Computed values

| Crystal | Space group | System | Theory | Remark | Surface energy σ [J m⁻²] |
|---|---|---|---|---|---|
| Ba5Mg | P4/mmm | (110) surface, 9.2 Å film | DFT-r2SCAN | - | 0.34 |
| (10-10)-oriented TiTaC2 surface | P-3m1 | t_film = 8.9 Å | DFT (LDA) | doubtful: it includes the strain energy of another functional's geometry | 4.11 |
| (110)-oriented TaNbCo surface | Fmmm | t_film = 6.4 Å | r2SCAN+rVV10 | doubtful: it includes the strain energy of another functional's geometry | 3.19 |
| (100)-oriented Li2RaSnSe4 surface | I-42m | t_film = 7.1 Å | DFT-PBEsol | - | 0.36 |